## the reaction Rh(C2H4)2(acac)* → Rh(C2H4)2* + acac* on Rh(111) precovered with 10.2 H per nm², 1.57 nm² cell, acac: acetylacetonate
harmonic transition-state theory on RPBE//rev-vdW-DF2 results
remark: may be too fast, as any rise to the separated fragments isn't counted; the reactant is unbound in this method, so this means little
log10 of the forward rate constant in s⁻¹ (200 °C): 9.4
log10 of the forward rate constant in s⁻¹ (300 °C): 10.2
log10 of the forward rate constant in s⁻¹ (400 °C): 10.7

## the reaction Al(CH3)2Cl* → Al(CH3)Cl* + CH3* on Al-terminated θ-CuAl2(001) precovered with 8.2 Cl per nm², 1.46 nm² cell
harmonic transition-state theory on optB88-vdW//rev-vdW-DF2 results
remark: the same calculation in rev-vdW-DF2 missed its lab check on clean surfaces' barriers; the surface itself rearranges; the layer rearranges into a higher form than its reference, and a lower one may exist; only an estimate, as no saddle converged; may be too fast, as any rise to the separated fragments isn't counted
log10 of the forward rate constant in s⁻¹ (200 °C): -12.4
log10 of the forward rate constant in s⁻¹ (300 °C): -8.6
log10 of the forward rate constant in s⁻¹ (400 °C): -5.9
log10 of the reaction probability per collision from the gas (300 °C, if the layer doesn't block it): -20.5

## the reaction N(CH3)3* → CH3N(CH2)CH3* + H* on Al-terminated NiAl(100)
harmonic transition-state theory on rev-vdW-DF2 results
remark: this method missed its lab check on barriers
log10 of the forward rate constant in s⁻¹ (200 °C): 2.6
log10 of the forward rate constant in s⁻¹ (300 °C): 4.4
log10 of the forward rate constant in s⁻¹ (400 °C): 5.6
log10 of the backward rate constant in s⁻¹ (300 °C, per site at unit coverages): -2.9
log10 of the reaction probability per collision from the gas (300 °C): -2.9

## EtCp(ads) → cyclo[C(CH2CH2)CHCHCHCH](ads) + H(ads) on Ir(100)
harmonic transition-state theory on optB88-vdW//rev-vdW-DF2 results
remark: the same calculation in rev-vdW-DF2 missed its lab check on barriers
log10 of the forward rate constant in s⁻¹ (200 °C): 7.4
log10 of the forward rate constant in s⁻¹ (300 °C): 8.2
log10 of the forward rate constant in s⁻¹ (400 °C): 8.8
log10 of the backward rate constant in s⁻¹ (300 °C, per site at unit coverages): 4.8

## CH3CH2OH* → CH2CH2OH* + H* on Mo(110) already carrying 1.8 × 10¹⁴ CH2CHCHCH2/cm², supercell area of 1.12 nm²
harmonic transition-state theory on r²SCAN+rVV10//rev-vdW-DF2 results
remark: the same calculation in rev-vdW-DF2 missed its lab check on clean surfaces' barriers; the layer has a lower arrangement that the search missed
log10 of the forward rate constant in s⁻¹ (200 °C): 5.7
log10 of the forward rate constant in s⁻¹ (300 °C): 6.9
log10 of the forward rate constant in s⁻¹ (400 °C): 7.8
log10 of the backward rate constant in s⁻¹ (300 °C, per site at unit coverages): -0.1

## the reaction Ru(chd)(CO)3* → Ru(cyclo[CH2CHCHCHCHCH])(CO)3* + H* on Ru(10-15) precovered with 5.9 NH per nm², 1.69 nm² cell, chd: 1,3-cyclohexadiene
harmonic transition-state theory on RPBE//rev-vdW-DF2 results
remark: the layer rearranges into a higher form than its reference, and a lower one may exist; an adsorbed state may be short-lived; the search may have missed a lower arrangement of the layer; DFT didn't follow the whole path; may be too fast, as any rise to the separated fragments isn't counted
log10 of the forward rate constant in s⁻¹ (200 °C): -2.1
log10 of the forward rate constant in s⁻¹ (300 °C): 0.6
log10 of the forward rate constant in s⁻¹ (400 °C): 2.5

## the reaction RuCp2* → Ru(Cp)* + (Cp)* on Al-terminated RuAl(100) precovered with 14.9 Al per nm², 1.61 nm² cell
harmonic transition-state theory on r²SCAN+rVV10//rev-vdW-DF2 results
remark: the same calculation in rev-vdW-DF2 missed its lab check on clean surfaces' barriers; the layer is metastable; DFT didn't follow the whole path; may be too fast, as any rise to the separated fragments isn't counted
log10 of the forward rate constant in s⁻¹ (200 °C): 11.9
log10 of the forward rate constant in s⁻¹ (300 °C): 12.1
log10 of the forward rate constant in s⁻¹ (400 °C): 12.2
log10 of the reaction probability per collision from the gas (300 °C): 0.0

## reaction AlCpCl2* → AlCl2* + (Cp)* on Al-terminated Ni2Al3(10-11)
harmonic transition-state theory on r²SCAN+rVV10//rev-vdW-DF2 results
remark: the same calculation in rev-vdW-DF2 missed its lab check on barriers
log10 of the forward rate constant in s⁻¹ (200 °C): 7.4
log10 of the forward rate constant in s⁻¹ (300 °C): 8.0
log10 of the forward rate constant in s⁻¹ (400 °C): 8.4
log10 of the backward rate constant in s⁻¹ (300 °C, per site at unit coverages): 7.5
log10 of the reaction probability per collision from the gas (300 °C): 0.0

## reaction HfCp2(NH)* → HfCp(NH)* + (Cp)* on Hf/N-terminated HfN(100)
harmonic transition-state theory on r²SCAN+rVV10//rev-vdW-DF2 results
remark: the same calculation in rev-vdW-DF2 missed its lab check on barriers; an adsorbate's ring lies on the surface, and has nearly left its metal
log10 of the forward rate constant in s⁻¹ (200 °C): 10.2
log10 of the forward rate constant in s⁻¹ (300 °C): 10.7
log10 of the forward rate constant in s⁻¹ (400 °C): 11.1

## elementary step Si3H8* → SiH3SiHSiH3* + H* on CoSi2(111) (Si termination) with acac pre-adsorbed at 3.4 per nm², 1.49 nm² cell, acac: acetylacetonate
harmonic transition-state theory on rev-vdW-DF2 results
remark: this method missed its lab check on clean surfaces' barriers; the layer has a lower arrangement that the search missed; the barrier may be too high, as the path starts above the reactants' lowest state; the surface itself rearranges; the layer rearranges into a higher form than its reference, and a lower one may exist; the barrier may be too low, as DFT didn't follow the whole path
log10 of the forward rate constant in s⁻¹ (200 °C): 2.4
log10 of the forward rate constant in s⁻¹ (300 °C): 3.9
log10 of the forward rate constant in s⁻¹ (400 °C): 5.0
log10 of the reaction probability per collision from the gas (300 °C, if the layer doesn't block it): -9.7

## SiHN(CH3)2(ads) → SiN(CH3)2(ads) + H(ads) on tetragonal MoSi2(110) (Mo/Si termination)
harmonic transition-state theory on RPBE//rev-vdW-DF2 results
log10 of the forward rate constant in s⁻¹ (200 °C): 12.2
log10 of the forward rate constant in s⁻¹ (300 °C): 12.5
log10 of the forward rate constant in s⁻¹ (400 °C): 12.8
log10 of the backward rate constant in s⁻¹ (300 °C, per site at unit coverages): 13.1

## reaction Ni(CH2CHCH2)2* → Ni(CH2CHCH2)* + CH2CHCH2* on Ni-terminated δ-Ni2Si(100) (axes b < a < c) precovered with 22.9 Ni per nm², supercell area of 1.05 nm²
harmonic transition-state theory on r²SCAN+rVV10//rev-vdW-DF2 results
remark: the same calculation in rev-vdW-DF2 missed its lab check on clean surfaces' barriers; may include the slab's own magnetism; close to its periodic image, so may depend on the cell's size; an adsorbed state may be short-lived; no saddle, as the path falls straight to the products; may be too fast, as any rise to the separated fragments isn't counted
log10 of the forward rate constant in s⁻¹ (200 °C): 11.5
log10 of the forward rate constant in s⁻¹ (300 °C): 11.6
log10 of the forward rate constant in s⁻¹ (400 °C): 11.7